## Hg4CdSe5 [I-4]
r²SCAN results
net magnetization: 0.00 μB/atom

## YPS [Pnma]
r²SCAN results
net magnetization: 0.00 μB/atom

## Mg (elemental magnesium) [Fm-3m]
r2SCAN+rVV10 results
net magnetization: 0.00 μB/atom

## Mo31O45(SO3) [R3]
r2SCAN+U results
net magnetization: 0.03 μB/atom

## SnO [Cmcm]
r2SCAN+rVV10 results
net magnetization: 0.00 μB/atom

## Mn2GaC MAX phase [P63/mmc]
r²SCAN results
net magnetization: 0.00 μB/atom

## InSe (indium(II) selenide) [R3m]
HSE06+D3 results
net magnetization: 0.00 μB/atom

## MgZnSe2 [I-42d]
r²SCAN results
net magnetization: 0.00 μB/atom